PbPd2La [P4/mmm]
functional: LDA (VWN)
remark: doubtful: it includes the strain energy of another functional's geometry
energy of mixing from LaPb3 and LaPd3 in the Pm-3m structure: 156.2 meV/atom